Computed values

crystal & symmetry & theory & remark & result \\
\hline
Cu1 Ni3 Ru4 & P2/m, monoclinic & MACE-MPA-0 (machine-learned potential) & - & Hill-averaged shear modulus GH 110.7 GPa; Hill Young's modulus EH 286.0 GPa; Poisson's ratio (Hill) 0.292; aggregate compressional wave velocity VP 5.990 km s⁻¹; speed of sound (shear waves, polycrystal) 3.248 km s⁻¹; Debye temperature from elastic constants 462.0 K \\
O2 Sc6 Sn1 Zr1 & Cm, monoclinic & MACE-MPA-0 (machine-learned potential) & - & Hill-averaged shear modulus GH 43.13 GPa; Hill Young's modulus EH 110.7 GPa; Poisson's ratio (Hill) 0.283; aggregate compressional wave velocity VP 5.593 km s⁻¹; speed of sound (shear waves, polycrystal) 3.078 km s⁻¹; Debye temperature from elastic constants 385.0 K \\
CrZn & Pm-3m & MACE-MPA-0 (machine-learned potential) & doubtful: the cell is unstable against strain in DFT & Hill-averaged shear modulus GH 58.06 GPa; Hill Young's modulus EH 145.1 GPa; Poisson's ratio (Hill) 0.250; aggregate compressional wave velocity VP 5.068 km s⁻¹; speed of sound (shear waves, polycrystal) 2.926 km s⁻¹; Debye temperature from elastic constants 397.8 K \\
Ge1 Li2 Se3 & Cm, monoclinic & PBEsol & doubtful: differences from other cells or methods may come from unequal k-meshes, smearings or other settings & Hill-averaged shear modulus GH 6.65 GPa; Hill Young's modulus EH 18.16 GPa \\
TiPdAu6 & C2/m & EAM (force field) & - & Hill-averaged shear modulus GH 28.71 GPa; Hill Young's modulus EH 81.18 GPa; Poisson's ratio (Hill) 0.414; aggregate compressional wave velocity VP 3.458 km s⁻¹; speed of sound (shear waves, polycrystal) 1.325 km s⁻¹; Debye temperature from elastic constants 174.1 K \\
Se1 Te5 Y4 & C2/m, monoclinic & MACE-MPA-0 (machine-learned potential) & - & Hill-averaged shear modulus GH 18.33 GPa; Hill Young's modulus EH 45.38 GPa; Poisson's ratio (Hill) 0.238; aggregate compressional wave velocity VP 3.213 km s⁻¹; speed of sound (shear waves, polycrystal) 1.884 km s⁻¹; Debye temperature from elastic constants 191.1 K \\
O1 Sn1 & Pnma, orthorhombic & r2SCAN+rVV10 & - & Hill-averaged shear modulus GH 14.70 GPa; Hill Young's modulus EH 35.75 GPa; Poisson's ratio (Hill) 0.216 \\
Ti4Mo5Al & P4/mmm & PET-OMat-S (machine-learned potential) & - & Hill-averaged shear modulus GH 26.95 GPa; Hill Young's modulus EH 76.65 GPa; elastic modulus C11 197.1 GPa; elastic modulus C12 128.3 GPa; elastic modulus C13 149.1 GPa; elastic modulus C33 247.1 GPa \\